{"formula": "Ba3CuTi2O8", "sg": "C2/m, No. 12", "xc": "r²SCAN+U", "Weiss temperature θW [K]": 1.8}
{"formula": "BaPbMgTe3", "sg": "P21/m, No. 11", "xc": "r²SCAN+rVV10", "Vzz at the Ba nucleus [×10²¹ V/m²]": 4.02, "(Vxx − Vyy)/Vzz at the Ba site": 0.24, "Ba quadrupolar coupling magnitude [MHz]": 22.9, "max. NQR freq. (Ba) [MHz]": 11.6, "Vzz at the Pb nucleus [×10²¹ V/m²]": -10.6, "(Vxx − Vyy)/Vzz at the Pb site": 0.27}
{"formula": "InSbS", "sg": "C2/m, No. 12", "xc": "GW (G₀W₀@r²SCAN)", "calculated E_gap [eV]": 1.65}
{"formula": "CaIr2Ga2", "sg": "P4/nmm", "xc": "r²SCAN", "real dielectric function ε1(633 nm)": -2.9, "absorptive part ε2 of the complex permittivity for 633 nm light": 23}
{"formula": "Zr2SiAsSe2", "sg": "P-4m2, No. 115", "xc": "r²SCAN+rVV10", "mean energy of the filled arsenic 4p states measured from the Fermi level [eV]": -4.85, "Se 4p orbital occupancy per atom": 4.5, "mean energy of the filled selenium 4p states measured from the Fermi level [eV]": -4.40}
{"formula": "FePO4·2H2O", "sg": "P21/c, No. 14", "xc": "r²SCAN with spin–orbit coupling", "magnetic anisotropy energy density [MJ/m³]": 0.036, "MCA energy [meV per magnetic atom]": 0.025}
{"formula": "MgRuIrSb", "sg": "F-43m", "xc": "r²SCAN", "nearest-neighbour Mg–Ir distance [Å]": 2.72, "nearest-neighbour Ru–Sb distance [Å]": 2.72}
{"formula": "Au8Zn3", "sg": "C2/m, No. 12", "xc": "r²SCAN", "mean Bader effective charge QB of Au [e]": -0.26, "mean Bader effective charge QB of Zn [e]": 0.69}